We ran a learned potential (on structures that it relaxed and DFT didn't) on alpha-gadolinium molybdate (ion: H, by: interstitial, directions: 3) and found that its Em (H_i, 3D, MLIP) is 1.158 eV.